| crystal | symmetry | system | functional | remark | workfunction [eV] |
|---|---|---|---|---|---|
| CoCu2Al4(001) surface | C2/m | 8.0 Å thick film | BEEF-vdW | - | 4.18 |
| LuPb2(110) surface | I4/mmm | 10.9 Å thick film | r2SCAN+SOC | - | 3.90 |
| Cr3Al4(100) surface | I4/mmm | 4.5 Å thick film | MVS | doubtful | 3.78 |
| V2MoCr(110) surface | Fm-3m | 6.3 Å thick film | MS0 | - | 4.76 |
| PdNiGe | P-62m | (10-10) surface, 16.1 Å film | DFT (r2SCAN) | - | 4.64 |
| Nb3Ge2(100) surface | P4/mbm | 10.2 Å thick film | DFT (r2SCAN) | - | 4.27 |
| Bi2S2Se | - | neutral bismuth monovacancy (V_Bi) in a sheet, 35-atom simulation cell | DFT (LDA) | doubtful | 6.39 |
| NiAgAl3(11-20) surface | R3m | 7.1 Å thick film | HSE12s | - | 4.11 |